Simulation summary

organosilicate glass (SiCOH) in porous form (methyl:Si = 2:3, cell formula Si27C18O45H54), one Ne atom, in the limiting constriction of one cell, whose centre lies 2.93 Å from the nearest atom of the undistorted network, shortest contact 2.93 Å for Ne···H by rev-vdW-DF2 on r2SCAN+rVV10 geometries (remark: not checked against measurements; the glass is a bond-switching model; what the saddle joins is unconfirmed; a lower path may be missing) -> barrier to permeation (highest point of the easiest path through the glass, relative to the free gas) -0.04 eV, barrier to diffusion (highest point of the easiest path through the glass, relative to the lowest site) 0.04 eV
a-SiO2, one triplet O2 molecule, diffusion bottleneck in a single cell, Si9O9 ring, centred 2.66 Å from the closest atom of the pristine glass, closest O···O contact 2.73 Å by r2SCAN on r2SCAN+rVV10 geometries (remark: not checked against measurements; a learned potential made the glass; the search can miss sites where the gas takes an electron or reacts) -> barrier to permeation (highest point of the easiest path through the glass, relative to the free gas) 0.11 eV, barrier to diffusion (highest point of the easiest path through the glass, relative to the lowest site) 0.18 eV